{"formula": "Cu2PdNiSr4", "sg": "P-6m2, No. 187", "xc": "r2SCAN meta-GGA", "ΔHf [eV/atom]": -0.19}
{"formula": "Al2BP3O12", "sg": "C2, No. 5", "xc": "r2SCAN meta-GGA", "ΔHf [eV/atom]": -2.71}
{"formula": "PdBa2H6", "sg": "I4/mmm, No. 139", "xc": "r2SCAN meta-GGA", "ΔHf [eV/atom]": -0.50}
{"formula": "ZnF2 (zinc(II) fluoride)", "sg": "Fd-3m, No. 227", "xc": "r2SCAN meta-GGA", "ΔHf [eV/atom]": -2.38, "measured": "ZnF2 (P42/mnm): formation enthalpy = -2.641 eV/atom (298 K, fluorine bomb calorimetry)"}
{"formula": "PtLi2H4", "sg": "I4/mmm, No. 139", "xc": "r2SCAN+rVV10", "ΔHf [eV/atom]": -0.46}
{"formula": "In2PtLi", "sg": "Fm-3m, No. 225", "xc": "r2SCAN+rVV10", "ΔHf [eV/atom]": -0.59}
{"formula": "Bi2SrO4", "sg": "I4/mmm, No. 139", "xc": "HSE06 hybrid DFT", "ΔHf [eV/atom]": -1.60}
{"formula": "SnCu2Br6", "sg": "R-3, No. 148", "xc": "optB86b-vdW", "ΔHf [eV/atom]": -0.47}
{"formula": "ScSr2HO3", "sg": "I4mm, No. 107", "xc": "r2SCAN meta-GGA", "ΔHf [eV/atom]": -2.81}
{"formula": "HfCuKTeS2", "sg": "Cmcm, No. 63", "xc": "r2SCAN meta-GGA", "ΔHf [eV/atom]": -1.25}
{"formula": "In2CuCsS4", "sg": "P-4m2, No. 115", "xc": "r2SCAN+rVV10", "ΔHf [eV/atom]": -0.90}
{"formula": "VRuAs", "sg": "Pnma", "xc": "r2SCAN meta-GGA", "ΔHf [eV/atom]": -0.45}
{"formula": "Ga5Zr", "sg": "Cmmm, No. 65", "xc": "r2SCAN meta-GGA", "ΔHf [eV/atom]": -0.20}
{"formula": "Pt5CdSb", "sg": "P4/mmm", "xc": "r2SCAN meta-GGA", "ΔHf [eV/atom]": -0.31}
{"formula": "AgHgAuS2", "sg": "C2/c", "xc": "r2SCAN+rVV10", "ΔHf [eV/atom]": -0.12}
{"formula": "TaBiOF6", "sg": "Cmme, No. 67", "xc": "r2SCAN meta-GGA", "ΔHf [eV/atom]": -2.99}